Al2 Ge1 Pd5 (Pbam) by r2SCAN meta-GGA → modulus of the germanium nuclear quadrupole coupling e²Qq/h 30.7 MHz, highest nuclear quadrupole resonance frequency of germanium 5.02 MHz
Mg2MnF6 (P-31m) by r2SCAN+U → modulus of the manganese nuclear quadrupole coupling e²Qq/h 2.02 MHz, highest nuclear quadrupole resonance frequency of manganese 0.607 MHz, principal component of the electric field gradient at the fluorine site -5.15 ×10²¹ V/m², η of the EFG at F 0.78
La2Pt4CuSi3 (P-4m2) by r2SCAN meta-GGA → modulus of the copper nuclear quadrupole coupling e²Qq/h 15.9 MHz, highest nuclear quadrupole resonance frequency of copper 7.97 MHz
Sc2ZrZn8 (Immm) by r2SCAN meta-GGA → modulus of the zirconium nuclear quadrupole coupling e²Qq/h 32.2 MHz, highest nuclear quadrupole resonance frequency of zirconium 9.08 MHz
TiTa2B4 (Immm) by r2SCAN meta-GGA → modulus of the tantalum nuclear quadrupole coupling e²Qq/h 545 MHz, highest nuclear quadrupole resonance frequency of tantalum 109 MHz
Ba1 Ge1 O6 Te1 (P$\bar{3}$1c) by r2SCAN meta-GGA → modulus of the germanium nuclear quadrupole coupling e²Qq/h 3.98 MHz, highest nuclear quadrupole resonance frequency of germanium 0.663 MHz, principal component of the electric field gradient at the tellurium site 2.40 ×10²¹ V/m², η of the EFG at Te 0.00, principal component of the electric field gradient at the oxygen site 10.1 ×10²¹ V/m², η of the EFG at O 0.79
SrCrN2 (P21/c) by r2SCAN meta-GGA → modulus of the chromium nuclear quadrupole coupling e²Qq/h 10.6 MHz, highest nuclear quadrupole resonance frequency of chromium 5.92 MHz
Na2 Pu1 Te6 Zr2 (C2/m) by r2SCAN+rVV10 → modulus of the zirconium nuclear quadrupole coupling e²Qq/h 10.7 MHz, highest nuclear quadrupole resonance frequency of zirconium 3.18 MHz
lacunar spinel GeV$_{4}$S$_{8}$ by r2SCAN meta-GGA → modulus of the vanadium nuclear quadrupole coupling e²Qq/h 2.50 MHz, highest nuclear quadrupole resonance frequency of vanadium 0.526 MHz
La1 Pd2 Sn2 (C2/m) by r2SCAN meta-GGA → modulus of the palladium nuclear quadrupole coupling e²Qq/h 45.9 MHz, highest nuclear quadrupole resonance frequency of palladium 12.8 MHz, principal component of the electric field gradient at the tin site 12.6 ×10²¹ V/m², η of the EFG at Sn 0.14
Mn2AlC (P63/mmc) by r2SCAN meta-GGA → modulus of the aluminum nuclear quadrupole coupling e²Qq/h 9.19 MHz, highest nuclear quadrupole resonance frequency of aluminum 2.76 MHz, principal component of the electric field gradient at the carbon site 0.46 ×10²¹ V/m², η of the EFG at C 0.00
KYCu2Sb2 (P-3m1) by r2SCAN+rVV10 → modulus of the antimony nuclear quadrupole coupling e²Qq/h 107 MHz, highest nuclear quadrupole resonance frequency of antimony 32.0 MHz
MnGe2F6 (P21/c) by r2SCAN+U → modulus of the germanium nuclear quadrupole coupling e²Qq/h 82.0 MHz, highest nuclear quadrupole resonance frequency of germanium 13.6 MHz
Ca6 In2 N1 Se1 (Fm$\bar{3}$m) by r2SCAN+rVV10 → modulus of the indium nuclear quadrupole coupling e²Qq/h 1.55 MHz, highest nuclear quadrupole resonance frequency of indium 0.259 MHz, principal component of the electric field gradient at the nitrogen site -0.119 ×10²¹ V/m², η of the EFG at N 0.00, modulus of the nitrogen nuclear quadrupole coupling e²Qq/h 0.059 MHz, highest nuclear quadrupole resonance frequency of nitrogen 0.044 MHz
Ba4 Ge2 Mg1 N6 (Fddd) by r2SCAN meta-GGA → modulus of the germanium nuclear quadrupole coupling e²Qq/h 37.8 MHz, highest nuclear quadrupole resonance frequency of germanium 6.19 MHz
Cr1 Cs1 P2 S7 (C2) by r2SCAN meta-GGA → modulus of the chromium nuclear quadrupole coupling e²Qq/h 2.23 MHz, highest nuclear quadrupole resonance frequency of chromium 1.14 MHz, principal component of the electric field gradient at the phosphorus site 3.06 ×10²¹ V/m², η of the EFG at P 0.29
B1 Se3 Sr1 (P2$_{1}$/c) by r2SCAN+rVV10 → modulus of the boron nuclear quadrupole coupling e²Qq/h 2.18 MHz, highest nuclear quadrupole resonance frequency of boron 1.12 MHz
Co1 In3 La8 (P6$_{3}$mc) by r2SCAN meta-GGA → modulus of the indium nuclear quadrupole coupling e²Qq/h 61.7 MHz, highest nuclear quadrupole resonance frequency of indium 10.1 MHz
Cd1 Ni1 Th1 (Cmcm) by r2SCAN meta-GGA → modulus of the nickel nuclear quadrupole coupling e²Qq/h 27.0 MHz, highest nuclear quadrupole resonance frequency of nickel 13.8 MHz, principal component of the electric field gradient at the cadmium site -9.41 ×10²¹ V/m², η of the EFG at Cd 0.43
Ga4 Mn2 Ti1 (I4/mmm) by r2SCAN meta-GGA → modulus of the manganese nuclear quadrupole coupling e²Qq/h 46.6 MHz, highest nuclear quadrupole resonance frequency of manganese 14.0 MHz, principal component of the electric field gradient at the gallium site -5.07 ×10²¹ V/m², η of the EFG at Ga 0.56, modulus of the gallium nuclear quadrupole coupling e²Qq/h 21.0 MHz, highest nuclear quadrupole resonance frequency of gallium 11.0 MHz
C8H4Cl2N2 (C2/c) by r2SCAN+rVV10 → modulus of the chlorine nuclear quadrupole coupling e²Qq/h 69.1 MHz, highest nuclear quadrupole resonance frequency of chlorine 34.8 MHz
Ca3Ga3TaSi2O14 (P321) by r2SCAN meta-GGA → modulus of the gallium nuclear quadrupole coupling e²Qq/h 20.7 MHz, highest nuclear quadrupole resonance frequency of gallium 10.4 MHz, principal component of the electric field gradient at the tantalum site -12.6 ×10²¹ V/m², η of the EFG at Ta 0.00, modulus of the tantalum nuclear quadrupole coupling e²Qq/h 966 MHz, highest nuclear quadrupole resonance frequency of tantalum 207 MHz
RbLiFeBr4 (I-4) by r2SCAN+U+rVV10 → modulus of the lithium nuclear quadrupole coupling e²Qq/h 0.045 MHz, highest nuclear quadrupole resonance frequency of lithium 0.023 MHz, principal component of the electric field gradient at the iron site 26.9 ×10²¹ V/m², η of the EFG at Fe 0.00, principal component of the electric field gradient at the bromine site 15.6 ×10²¹ V/m², η of the EFG at Br 0.09
K1 Li1 O2 Zn1 (C2/m) by r2SCAN meta-GGA → modulus of the lithium nuclear quadrupole coupling e²Qq/h 0.091 MHz, highest nuclear quadrupole resonance frequency of lithium 0.051 MHz, principal component of the electric field gradient at the zinc site 6.99 ×10²¹ V/m², η of the EFG at Zn 0.06, modulus of the zinc nuclear quadrupole coupling e²Qq/h 20.6 MHz, highest nuclear quadrupole resonance frequency of zinc 6.18 MHz